Computed values

A nitrogen atom occupying a sulfur lattice site (N_S) in ZnIn2Se2S2 [P1] (position 1a, x/a = 0.35, y/b = 0.37, z/c = 0.25) was studied in DD-RSH-CAM, where its acceptor ionization energy (0/-) equals 1.66 eV and its (0/-) charge transition level below the CBM equals 0.96 eV.

Within DD-RSH-CAM, a fluorine atom occupying an oxygen lattice site (F_O) in V2O3(SeO3)2 [P2_1/c] (reduced coordinates (0.06, 0.54, 0.84), position 4e) (remark: further charges may be stable) is found to have a (+/0) charge transition level above the VBM of 2.48 eV and a donor ionization energy (+/0) of 2.18 eV.

An oxygen atom occupying a bismuth lattice site (O_Bi) in La3Au3Bi4 [I-43d] was studied in r2SCAN+rVV10 with HSE06 band edges, where its (+/-) charge transition level above the VBM equals 0.40 eV, its (+/-) charge transition level below the CBM equals 0.38 eV, its (-/2-) charge transition level above the VBM equals 0.59 eV, its (-/2-) charge transition level below the CBM equals 0.18 eV, its (2-/3-) charge transition level above the VBM equals 0.71 eV and its (2-/3-) charge transition level below the CBM equals 0.06 eV.

Within DD-RSH-CAM, O vacancy in Sr3WO6 [R-3] (site 18f at 0.03 0.18 0.41) (remark: further charges may be stable) is found to have a (2+/+) charge transition level above the VBM of 4.62 eV, a (2+/+) charge transition level below the CBM of 1.74 eV, a (+/0) charge transition level above the VBM of 5.16 eV and a donor ionization energy (+/0) of 1.21 eV.

Within HSE06, a chlorine atom occupying a sulfur lattice site (Cl_S) in scandium(III) sulfide [Fddd] (reduced coordinates (0.37, 0.12, 0.12), position 16e) (remark: further charges may be stable) is found to have a (+/0) charge transition level above the VBM of 1.97 eV and a donor ionization energy (+/0) of 0.02 eV.

Within r2SCAN with HSE06 band edges, a sulfur atom occupying an oxygen lattice site (S_O) in kappa-alumina (position 4a, x/a = 0.02, y/b = 0.82, z/c = 0.13) (remark: further charges may be stable) is found to have a (4+/2+) charge transition level above the VBM of 1.00 eV, a (4+/2+) charge transition level below the CBM of 6.00 eV, a (+/0) charge transition level above the VBM of 1.85 eV and a donor ionization energy (+/0) of 5.15 eV.

A zinc-on-calcium antisite defect (Zn_Ca) in CaZn2As2 [P-3m1] was studied in HSE06, where its acceptor ionization energy (0/-) equals 0.88 eV and its (0/-) charge transition level below the CBM equals 0.40 eV.

F on O's site next to N on O's site in cubic Sc2O3 [Ia-3] was studied in PBE0 (remark: the host may rearrange around F_O–N_O(+5)), where its (5+/3+) charge transition level above the VBM equals 1.35 eV.

Within r2SCAN with HSE06 band edges, a beryllium substitutional (Be_Ge) in germanium (remark: further charges may be stable) is found to have an acceptor ionization energy (0/-) of 0.01 eV, a (0/-) charge transition level below the CBM of 0.75 eV, a (-/2-) charge transition level above the VBM of 0.05 eV and a (-/2-) charge transition level below the CBM of 0.72 eV. In experiments on Ge (Fd-3m), the defect level above the valence band is 0.06 eV (for Be, acceptor), the defect level above the valence band is 24.5 meV (for Be, double acceptor, first level) and the defect level above the valence band is 24.81 meV, or 0.02481 eV (for Be, double acceptor, first level, optical ionisation).

Te vacancy in MgCdTe2 [P-4m2] was studied in DD-RSH-CAM (remark: further charges may be stable), where its (2+/0) charge transition level above the VBM equals 1.49 eV, its (2+/0) charge transition level below the CBM equals 1.41 eV, its (0/2-) charge transition level above the VBM equals 2.58 eV and its (0/2-) charge transition level below the CBM equals 0.32 eV.

Interstitial H in SI2O6 [C2/c] was studied in HSE06, where its (+/-) charge transition level above the VBM equals 1.98 eV and its (+/-) charge transition level below the CBM equals 1.10 eV.

A nitrogen atom occupying a tellurium lattice site (N_Te) in chalcopyrite copper aluminum ditelluride was studied in HSE06, where its acceptor ionization energy (0/-) equals 0.06 eV and its (0/-) charge transition level below the CBM equals 2.21 eV.

Al vacancy in Al2Se3 [Cc] (site 4a at 0 0.08 0) was studied in HSE06, where its (+/0) charge transition level above the VBM equals 0.13 eV, its donor ionization energy (+/0) equals 2.84 eV, its acceptor ionization energy (0/-) equals 0.62 eV, its (0/-) charge transition level below the CBM equals 2.35 eV, its (-/2-) charge transition level above the VBM equals 2.00 eV and its (-/2-) charge transition level below the CBM equals 0.97 eV.

Within r2SCAN with HSE06 band edges, a silicon atom occupying an aluminum lattice site (Si_Al) in Al8SbAs7 [F-43m] (reduced coordinates (0.13, 0.13, 0.13), position 16e) is found to have a (+/0) charge transition level above the VBM of 1.62 eV and a donor ionization energy (+/0) of 0.03 eV.

Within HSE06, a strontium atom occupying a silver lattice site (Sr_Ag) in chalcopyrite silver gallium sulfide is found to have a (+/0) charge transition level above the VBM of 2.25 eV and a donor ionization energy (+/0) of 0.03 eV.

A selenium vacancy (V_Se) in 2H-tungsten diselenide was studied in HSE06, where its acceptor ionization energy (0/-) equals 1.20 eV and its (0/-) charge transition level below the CBM equals 0.32 eV.

Within HSE06, a nitrogen atom occupying an oxygen lattice site (N_O) in NaTa3O8 [Ibam] (Wyckoff site 16k, x = 0.19, y = 0.36, z = 0.3) (remark: further charges may be stable) is found to have a (3+/-) charge transition level above the VBM of 1.92 eV and a (3+/-) charge transition level below the CBM of 2.32 eV.

Interstitial O in ilmenite-type MgGeO3 [R-3] was studied in r2SCAN with HSE06 band edges (remark: further charges may be stable), where its (2+/+) charge transition level above the VBM equals 0.62 eV, its (2+/+) charge transition level below the CBM equals 5.31 eV, its (+/0) charge transition level above the VBM equals 1.63 eV, its donor ionization energy (+/0) equals 4.30 eV, its (0/2-) charge transition level above the VBM equals 4.28 eV and its (0/2-) charge transition level below the CBM equals 1.65 eV.

Within HSE06, La on Ba's site in Ba6Sc2Al4O15 [P2/c] (site 4g at 0.5 0.25 0.58) (remark: further charges may be stable) is found to have a (+/-) charge transition level above the VBM of 4.98 eV and a (+/-) charge transition level below the CBM of 0.39 eV.

A Dy dopant on an Ag site in AgSnO(AsO4) [No. 15] was studied in r2SCAN with HSE06 band edges (remark: further charges may be stable; 4f levels left out), where its (2+/+) charge transition level above the VBM equals 2.13 eV, its (2+/+) charge transition level below the CBM equals 0.17 eV, its (+/0) charge transition level above the VBM equals 2.25 eV and its donor ionization energy (+/0) equals 0.04 eV.

Within DD-RSH-CAM, N on O's site in CsBa2Ta3O10 [P4/mmm] (site 2e at 0 0.5 0.5) is found to have an acceptor ionization energy (0/-) of 2.44 eV and a (0/-) charge transition level below the CBM of 2.30 eV.

Within r2SCAN with HSE06 band edges, a niobium atom occupying a cerium lattice site (Nb_Ce) in zircon-type cerium(IV) silicate (remark: further charges may be stable) is found to have a (+/0) charge transition level above the VBM of 2.48 eV and a donor ionization energy (+/0) of 0.70 eV.

Within r2SCAN with HSE06 band edges, W vacancy in Mg3WN4 [Pmn21] (remark: further charges may be stable) is found to have an acceptor ionization energy (0/-) of 3.35 eV, a (0/-) charge transition level below the CBM of 1.48 eV, a (-/2-) charge transition level above the VBM of 3.85 eV, a (-/2-) charge transition level below the CBM of 0.98 eV, a (2-/4-) charge transition level above the VBM of 4.35 eV and a (2-/4-) charge transition level below the CBM of 0.48 eV.

Within HSE06, interstitial H in HgZn3Te4 [Pmn21] is found to have a (+/-) charge transition level above the VBM of 0.96 eV and a (+/-) charge transition level below the CBM of 0.69 eV.